formula & space group & system & method & remark & result \\
\hline
(101)-oriented orthorhombic SnCu$_2$TeSe$_2$ surface & Imm2 & - & RPBE & - & adsorption energy of O by RPBE 1.60 eV; adsorption energy of CO by RPBE -0.50 eV; adsorption energy of O less that of CO by RPBE 2.09 eV \\
(111)-oriented cubic SnGaPt surface & F$\bar{4}$3m & - & RPBE & - & adsorption energy of O by RPBE 1.23 eV \\
(001)-oriented tetragonal Nb$_4$TiC$_4$ surface & I4/m & - & RPBE & - & adsorption energy of O by RPBE -1.83 eV \\
Sr3Cu8Sn4 & P63mc & - & RPBE & −0.96 eV and −1.35 eV on other faces & adsorption energy of O by RPBE -1.57 eV \\
cubic Nb$_3$Te & Pm$\bar{3}$n & - & RPBE & - & adsorption energy of O by RPBE -2.07 eV \\
(10$\bar{1}$2)-oriented hexagonal GaCuMn surface & P6$_3$/mmc & - & RPBE & - & adsorption energy of O by RPBE -0.005 eV \\
TmTa2Fe9 & R-3m & (0001) surface & RPBE & - & adsorption energy of O by RPBE -1.58 eV; adsorption energy of C by RPBE 1.35 eV; adsorption energy of C less that of O by RPBE 2.93 eV \\
(001)-oriented orthorhombic NiCoMg surface & Amm2 & - & RPBE & - & adsorption energy of O by RPBE -0.95 eV; adsorption energy of OH by RPBE -1.32 eV; adsorption energy of O less that of OH by RPBE 0.37 eV \\
(10$\bar{1}$1)-oriented rhombohedral AlFe$_8$ surface & R$\bar{3}$ & slab: large & RPBE & - & adsorption energy of O by RPBE -0.804 eV \\
(111)-oriented tetragonal Ga$_2$MnTi surface & P4/mmm & - & RPBE & - & adsorption energy of O by RPBE -1.214 eV \\
(001)-oriented orthorhombic NiSc$_3$C$_4$ surface & Immm & slab: large & RPBE & - & adsorption energy of O by RPBE -1.654 eV \\
(001)-oriented tetragonal CoPrGe surface & P4/nmm & - & RPBE & relaxed again to a c axis 6% longer than its try's & adsorption energy of O by RPBE -0.66 eV; adsorption energy of CO by RPBE -0.66 eV; adsorption energy of O less that of CO by RPBE -0.01 eV \\
CaHg3 & P63/mmc & (0001) surface, slab: large & RPBE & relaxed again to a volume 11% larger than its try's & adsorption energy of O by RPBE -0.74 eV \\
(114)-oriented tetragonal Pt$_{12}$TaMg$_3$ surface & P4/mmm & - & RPBE & - & adsorption energy of O by RPBE -0.58 eV; adsorption energy of C by RPBE 1.40 eV; adsorption energy of C less that of O by RPBE 1.981 eV \\
Ti4MoCo & Cmmm & (010) surface & RPBE & - & adsorption energy of O by RPBE -2.65 eV; adsorption energy of CO by RPBE -3.16 eV; adsorption energy of O less that of CO by RPBE 0.51 eV \\
(001)-oriented tetragonal Sn$_4$Cu$_9$Nd surface & I4/mcm & - & RPBE & - & adsorption energy of O by RPBE 0.059 eV; adsorption energy of OOH by RPBE 2.40 eV; adsorption energy of O less that of OOH by RPBE -2.34 eV \\